Computed values

Crystal  Functional  Remark  Result
CaTa₄O₁₁(11-20) covered by ScPd₃(110)  r²SCAN+rVV10  this method failed a lab check: work of separation  work of separation 1.75 J/m2
P-3m1 Sc2C(10-10) on P2/c GdTaO4(001)  r²SCAN+rVV10  this method failed a lab check: work of separation  work of separation 1.53 J/m2
Zn₂SnO₄(100) [spinel (110)] covered by TiSi(110)  r²SCAN+rVV10  this method failed a lab check: work of separation  work of separation 2.33 J/m2
BaMoO₄(001) covered by PrPt₂(100)  r²SCAN+rVV10  this method failed a lab check: work of separation  work of separation 1.33 J/m2
Pn-3m SiC2N4(110) on I-42d ZnSnP2(110)  r²SCAN+rVV10  -  work of separation 0.39 J/m2; minimum distance across the interface d_min 1.71 Å; interface dipole (ID) 0.84 eV
Fm-3m MgO(100) on Pnnm FeSe2(101)  r²SCAN+rVV10  -  work of separation 0.44 J/m2; minimum distance across the interface d_min 2.98 Å; interface dipole (ID) -0.19 eV
TeO₂(100) (paratellurite type)/Au(111) interface  r²SCAN+rVV10  this method failed a lab check: a work of adhesion's change between two substrates  work of separation 0.36 J/m2; W_ad (capped at 2γ_metal) 0.36 J/m2; contact angle 135 deg
Pb₂O₃(10-1) covered by ZrSi₂(021)  r²SCAN+rVV10  this method failed a lab check: work of separation  work of separation 3.52 J/m2
ZnF₂(110) (rutile type)/Fe(110) interface  r²SCAN+rVV10  this method failed a lab check: a work of adhesion's change between two substrates  work of separation 1.09 J/m2; W_ad (capped at 2γ_metal) 1.09 J/m2; contact angle 128 deg
SrGa₄O₇(110) covered by ZrS(001)  r²SCAN+rVV10  this method failed a lab check: work of separation  work of separation 1.33 J/m2
Fm-3m TaC(100) on I4/mmm Ba2SnO4(001)  r²SCAN+rVV10  this method failed a lab check: work of separation  work of separation 0.80 J/m2
FeSn(10-10) covered by Pt₅Se₄(10-2)  r²SCAN+rVV10  -  work of separation 1.51 J/m2; minimum distance across the interface d_min 2.42 Å; work function of Pt₅Se₄ minus that of FeSn 0.84 eV
TaVO₅(010) covered by NaInSe₂(01-12)  r²SCAN+rVV10  -  work of separation 0.63 J/m2; minimum distance across the interface d_min 2.13 Å; interface dipole (ID) -1.40 eV
YF₃(010) (β-YF3 type)/Pd(001) interface  r²SCAN+rVV10  this method failed a lab check: a work of adhesion's change between two substrates  work of separation 0.52 J/m2; W_ad (capped at 2γ_metal) 0.52 J/m2; contact angle 139 deg
Cu₂ZnGeSe₄(001) covered by SiSe₂(110)  r²SCAN+rVV10  -  work of separation 0.28 J/m2; minimum distance across the interface d_min 2.54 Å; interface dipole (ID) -1.04 eV
Pt3Sn(111) on CaCO3(10−14) (calcite structure)  r²SCAN+rVV10  this method failed a lab check: a work of adhesion's change between two substrates  work of separation 0.69 J/m2; W_ad (capped at 2γ_metal) 0.69 J/m2; contact angle 126 deg
Cu₂SiS₃(010) covered by Er(0001)  r²SCAN+rVV10  this method failed a lab check: work of separation  work of separation 3.30 J/m2
P42/mnm TaO2(110) on Pm-3m LaAlO3(110)  r²SCAN+rVV10  this method failed a lab check: work of separation  work of separation 2.01 J/m2
P-4m2 InGaP2(100) [zincblende (110)] on I-42d CuAlSe2(110)  r²SCAN+rVV10  -  work of separation 1.50 J/m2; minimum distance across the interface d_min 2.20 Å; interface dipole (ID) 0.03 eV
Mo-ended SrMoO₃(001) (cubic perovskite type)/Pd(001) interface  r²SCAN+rVV10  -  work of separation 2.29 J/m2; W_ad (capped at 2γ_metal) 2.29 J/m2; contact angle 85 deg; interface spacing 2.16 Å
PbF₂(110) (fluorite type)/Ir(111) interface  r²SCAN+rVV10  this method failed a lab check: a work of adhesion's change between two substrates  work of separation 0.67 J/m2; W_ad (capped at 2γ_metal) 0.67 J/m2; contact angle 140 deg
BeTe(110) covered by AlAs(110)  r²SCAN+rVV10  -  work of separation 1.52 J/m2; closest atomic contact across the interface 2.22 Å; interfacial dipole step Δ_dip 0.05 eV
F-43m BN(110) on P-43m Cu3NbS4(110)  r²SCAN+rVV10  -  work of separation 0.59 J/m2; minimum distance across the interface d_min 1.92 Å; interface dipole (ID) 0.67 eV
BiSe₂(10-1) covered by TaO₂(110)  r²SCAN+rVV10  this method failed a lab check: work of separation  work of separation 1.16 J/m2